Computed values

DFT (r2SCAN) gives SbTi₈ (I4/mmm) an electron occupation of the 3d subshell per titanium atom of 3.0, a DOS-weighted average of E − EF over occupied Ti 3d states of -1.20 eV, an electron occupation of the 5s subshell per antimony atom of 1.5, a DOS-weighted average of E − EF over occupied Sb 5s states of -10.59 eV, an electron occupation of the 5p subshell per antimony atom of 3.9 and a DOS-weighted average of E − EF over occupied Sb 5p states of -3.99 eV.
DFT (r2SCAN) predicts that CoMnSn₄ (I4/m) has an electron occupation of the 3d subshell per manganese atom of 5.6, a DOS-weighted average of E − EF over occupied Mn 3d states of -3.23 eV, an electron occupation of the 3d subshell per cobalt atom of 8.0, a DOS-weighted average of E − EF over occupied Co 3d states of -2.06 eV, an electron occupation of the 5s subshell per tin atom of 1.5 and a DOS-weighted average of E − EF over occupied Sn 5s states of -7.42 eV.
DFT (r2SCAN) gives LaAgSn2 (Cmcm) an electron occupation of the 5s subshell per tin atom of 1.4, a DOS-weighted average of E − EF over occupied Sn 5s states of -7.72 eV, an electron occupation of the 5p subshell per tin atom of 2.9 and a DOS-weighted average of E − EF over occupied Sn 5p states of -2.97 eV.
r2SCAN+rVV10 gives bismuth disulfide (C2/m) an electron occupation of the 6s subshell per bismuth atom of 1.9, an occupied Bi 6s band centre relative to the VBM of -9.89 eV, an electron occupation of the 6p subshell per bismuth atom of 2.2, an electron occupation of the 3p subshell per sulfur atom of 4.5 and an occupied S 3p band centre relative to the VBM of -2.43 eV.
r2SCAN+rVV10 predicts that BiCl₄Tl (C2/c) has an electron occupation of the 6s subshell per thallium atom of 2.0, an occupied Tl 6s band centre relative to the VBM of -3.00 eV, an electron occupation of the 6p subshell per thallium atom of 0.7, an electron occupation of the 6s subshell per bismuth atom of 2.0, an occupied Bi 6s band centre relative to the VBM of -9.01 eV and an electron occupation of the 6p subshell per bismuth atom of 1.8.
r2SCAN+rVV10 gives PrTe₂Tl (R3̄m) an electron occupation of the 5p subshell per tellurium atom of 4.5 and an occupied Te 5p band centre relative to the VBM of -2.46 eV.
DFT (r2SCAN) predicts that Al₆AuLa (P4/mmm) has an electron occupation of the 5d subshell per lanthanum atom of 2.2, a DOS-weighted average of E − EF over occupied La 5d states of -2.85 eV, an electron occupation of the 4f subshell per lanthanum atom of 0.2, a DOS-weighted average of E − EF over occupied La 4f states of -1.37 eV, an electron occupation of the 5d subshell per gold atom of 9.5 and a DOS-weighted average of E − EF over occupied Au 5d states of -6.76 eV.
r2SCAN+rVV10 predicts that BeI₄NaTl (P2₁/m) has an electron occupation of the 6s subshell per thallium atom of 2.0, an occupied Tl 6s band centre relative to the VBM of -4.00 eV, an electron occupation of the 6p subshell per thallium atom of 0.9, an electron occupation of the 5p subshell per iodine atom of 5.3 and an occupied I 5p band centre relative to the VBM of -1.45 eV.
r2SCAN+rVV10 gives Ca2Pd3Bi5 (Cmc21) an electron occupation of the 4d subshell per palladium atom of 9.4, a DOS-weighted average of E − EF over occupied Pd 4d states of -3.28 eV, an electron occupation of the 6s subshell per bismuth atom of 1.9, a DOS-weighted average of E − EF over occupied Bi 6s states of -11.18 eV, an electron occupation of the 6p subshell per bismuth atom of 3.5 and a DOS-weighted average of E − EF over occupied Bi 6p states of -3.21 eV.
DFT (r2SCAN) predicts that HfMg₂Zn₆ (Immm) has an electron occupation of the 5d subshell per hafnium atom of 3.9, a DOS-weighted average of E − EF over occupied Hf 5d states of -2.06 eV, an electron occupation of the 3d subshell per zinc atom of 10 and a DOS-weighted average of E − EF over occupied Zn 3d states of -7.64 eV.
DFT (r2SCAN) predicts that HfNPtTi₂ (P4/mmm) has an electron occupation of the 2p subshell per nitrogen atom of 4.1 and a DOS-weighted average of E − EF over occupied N 2p states of -5.60 eV.
r2SCAN+rVV10 gives Na2TlScBr6 (R3) an electron occupation of the 6s subshell per thallium atom of 2.0, an occupied Tl 6s band centre relative to the VBM of -3.30 eV, an electron occupation of the 6p subshell per thallium atom of 0.8, an electron occupation of the 3d subshell per scandium atom of 1.5, an electron occupation of the 4p subshell per bromine atom of 5.5 and an occupied Br 4p band centre relative to the VBM of -1.67 eV.
r2SCAN+rVV10 gives Ga₂HgPo₄ (I4̄) an electron occupation of the 5d subshell per mercury atom of 10, an occupied Hg 5d band centre relative to the VBM of -7.06 eV, an electron occupation of the 4s subshell per gallium atom of 1.2, an occupied Ga 4s band centre relative to the VBM of -6.51 eV, an electron occupation of the 4p subshell per gallium atom of 1.9 and an occupied Ga 4p band centre relative to the VBM of -4.24 eV.
DFT (r2SCAN) gives AlRh₂ (Cmcm) an electron occupation of the 4d subshell per rhodium atom of 8.3, a DOS-weighted average of E − EF over occupied Rh 4d states of -2.85 eV, an electron occupation of the 3p subshell per aluminum atom of 2.0 and a DOS-weighted average of E − EF over occupied Al 3p states of -4.26 eV.
r2SCAN+U gives SrMn(PO4)2 (P-1) an electron occupation of the 3d subshell per manganese atom of 4.8, an occupied Mn 3d band centre relative to the VBM of -4.59 eV, an electron occupation of the 3p subshell per phosphorus atom of 1.0, an occupied P 3p band centre relative to the VBM of -5.38 eV, an electron occupation of the 2p subshell per oxygen atom of 5.0 and an occupied O 2p band centre relative to the VBM of -3.28 eV.
DFT (r2SCAN) predicts that Ca₂O₆PdRu (C2/m) has an electron occupation of the 4d subshell per palladium atom of 8.1, a DOS-weighted average of E − EF over occupied Pd 4d states of -4.24 eV, an electron occupation of the 4d subshell per ruthenium atom of 5.7, a DOS-weighted average of E − EF over occupied Ru 4d states of -4.67 eV, an electron occupation of the 2p subshell per oxygen atom of 5.0 and a DOS-weighted average of E − EF over occupied O 2p states of -3.99 eV.
r2SCAN+rVV10 predicts that FrCm2Cl8 (Cmmm) has a Cm 6d electron count per atom (filled states) of 1.7, a Cm 5f electron count per atom (filled states) of 7.1, an occupied Cm 5f band center relative to the Fermi level of -1.97 eV, an electron occupation of the 3p subshell per chlorine atom of 5.4 and a DOS-weighted average of E − EF over occupied Cl 3p states of -2.25 eV.
r2SCAN+rVV10 gives LaP₂Se₆Tl (P2₁/c) an electron occupation of the 3p subshell per phosphorus atom of 3.0, an electron occupation of the 4p subshell per selenium atom of 4.4 and an occupied Se 4p band centre relative to the VBM of -2.29 eV.
DFT (r2SCAN) predicts that Al₉Nb₃Ti₄ (P4/mmm) has an electron occupation of the 3d subshell per titanium atom of 3.0, a DOS-weighted average of E − EF over occupied Ti 3d states of -1.63 eV, an electron occupation of the 4d subshell per niobium atom of 4.5, a DOS-weighted average of E − EF over occupied Nb 4d states of -2.07 eV, an electron occupation of the 3p subshell per aluminum atom of 2.2 and a DOS-weighted average of E − EF over occupied Al 3p states of -3.41 eV.
DFT (r2SCAN) gives AuI₄KO₁₂ (C2) an electron occupation of the 2p subshell per oxygen atom of 4.9 and an occupied O 2p band centre relative to the VBM of -2.22 eV.
DFT (r2SCAN) gives ScTaN2 (R3m) an electron occupation of the 3d subshell per scandium atom of 1.5, a DOS-weighted average of E − EF over occupied Sc 3d states of -4.89 eV, an electron occupation of the 5d subshell per tantalum atom of 3.3, a DOS-weighted average of E − EF over occupied Ta 5d states of -4.30 eV, an electron occupation of the 2p subshell per nitrogen atom of 4.2 and a DOS-weighted average of E − EF over occupied N 2p states of -5.52 eV.
r2SCAN+U predicts that Ba₄LaO₁₂Pu₃ (C2/m) has an electron occupation of the 6d subshell per plutonium atom of 1.5, an occupied Pu 6d band centre relative to the VBM of -3.50 eV, an electron occupation of the 5f subshell per plutonium atom of 4.8, an occupied Pu 5f band centre relative to the VBM of -1.54 eV, an electron occupation of the 2p subshell per oxygen atom of 4.9 and an occupied O 2p band centre relative to the VBM of -2.66 eV.
DFT (r2SCAN) gives Pd2Pt8Ge (C2/m) an electron occupation of the 4d subshell per palladium atom of 9.3, a DOS-weighted average of E − EF over occupied Pd 4d states of -2.73 eV, an electron occupation of the 5d subshell per platinum atom of 9.0, a DOS-weighted average of E − EF over occupied Pt 5d states of -3.40 eV, an electron occupation of the 4s subshell per germanium atom of 1.5 and a DOS-weighted average of E − EF over occupied Ge 4s states of -9.75 eV.
DFT (r2SCAN) gives AgAl₂Pd (P4/mmm) an electron occupation of the 4d subshell per palladium atom of 9.4, a DOS-weighted average of E − EF over occupied Pd 4d states of -4.12 eV, an electron occupation of the 4d subshell per silver atom of 9.7, a DOS-weighted average of E − EF over occupied Ag 4d states of -6.52 eV, an electron occupation of the 3p subshell per aluminum atom of 2.4 and a DOS-weighted average of E − EF over occupied Al 3p states of -4.40 eV.